Calculated properties

* Y6Si2AsTe3 (C2/m): r2SCAN+rVV10 N(E_F) including spin-orbit coupling 0.20 per eV per atom
* Ag4La3Ba (P4/mmm): r2SCAN meta-GGA 4d orbital population per Ag atom (occupied states) 9.8, E_F-referenced center of mass of the occupied Ag 4d partial DOS -4.98 eV
* PdIrNb (Cmcm): r2SCAN meta-GGA bare conduction-electron plasma energy E_p 4.45 eV, smallest principal value of unscreened ħω_p 2.86 eV, lowest volume plasmon energy E_p 13.10 eV, total solar absorptance of an opaque surface 41 %, VLT (10 nm film) 14 %, spectral extent of optical hyperbolicity 0.00 eV
* LiCs2SbCl6 (Fm-3m): r2SCAN+rVV10 5p orbital population per Cs atom (occupied states) 6.0, normalized first moment of the occupied Cs 5p projected density of states about the VBM -6.94 eV, 5s orbital population per Sb atom (occupied states) 2.0, normalized first moment of the occupied Sb 5s projected density of states about the VBM -7.08 eV, 5p orbital population per Sb atom (occupied states) 1.9, 3p orbital population per Cl atom (occupied states) 5.6
* (H3O)Sc(H5O2)F5·2H2O (Pc): r2SCAN+rVV10 electron density-of-states effective mass 13 m0, conduction-band effective DOS at 300 K 1.1e+21 per cm³, energy of the next conduction band above the lowest one 0.00 eV, hole eff. mass 12 m0, m_dh* 10 m0, effective density of states for holes at T = 300 K 8.3e+20 per cm³
* TlPbCoCl5 (C2/c): r2SCAN+U+rVV10 T_CW -2.6 K
* Zr2Ni3CuIn2 (P3m1): r2SCAN meta-GGA imaginary part of the interband dielectric function at 0.5 eV 45, imaginary part of the interband dielectric function at 0.75 eV 41, imaginary part of the interband dielectric function at 1 eV 23, imaginary part of the interband dielectric function at 1.25 eV 17, imaginary part of the interband dielectric function at 1.5 eV 12, imaginary part of the interband dielectric function at 2 eV 18
* LuScCCl2 (P3m1): r2SCAN+rVV10 electron density-of-states effective mass 1.7 m0, conduction-band effective DOS at 300 K 5.7e+19 per cm³, energy of the next conduction band above the lowest one 3.21 eV, hole eff. mass 2.2 m0, m_dh* 4.4 m0, effective density of states for holes at T = 300 K 2.3e+20 per cm³
* ordered RuGe0.2Si0.8 (P4/mmm): r2SCAN meta-GGA ρλ figure of merit along the worst transport axis 20.4 ×10⁻¹⁶ Ω m²
* Ca2AuGa3 (Fmmm): r2SCAN meta-GGA plasma energy ħω_p 4.84 eV, Fermi velocity v_F (rms) 6.95 ×10⁵ m/s, electrical resistivity times electron MFP 15.8 ×10⁻¹⁶ Ω m², minimum plasma frequency 4.16 eV, ħω_p (max) 5.94 eV, product of bulk resistivity and mean free path (ρ_0λ) along the optimal axis 10.2 ×10⁻¹⁶ Ω m²
* IrTiO4 (Pc): r2SCAN meta-GGA elastic constant C46 -37.0 GPa
* PtFe5 (Cmmm): r2SCAN meta-GGA average volume per atom 13 Å^3/atom
* AuPt2Mg3Y3 (P-62m): r2SCAN meta-GGA reflectance at a wavelength of 450 nm 54 %, reflectance at a wavelength of 550 nm 61 %, reflectance at a wavelength of 633 nm 56 %, reflectance at a wavelength of 650 nm 54 %
* CrAgIO6 (P-31c): r2SCAN meta-GGA average Bader charge of Ag 0.99 e, average Bader charge of Cr 1.98 e, average Bader charge of I 3.54 e, average Bader charge of O -1.08 e
* ZnRh5Mg2Si2 (P4/mbm): r2SCAN meta-GGA V_zz(Mg) -0.75 ×10²¹ V/m², (V_xx − V_yy)/V_zz at the Mg site 0.95, magnitude of the Mg quadrupole coupling constant 3.59 MHz, max. NQR freq. (Mg) 0.958 MHz, V_zz(Zn) 0.92 ×10²¹ V/m², (V_xx − V_yy)/V_zz at the Zn site 0.00
* MgBa2Sb2 (Ibam): HSE06 hybrid DFT calculated bandgap energy 1.2 eV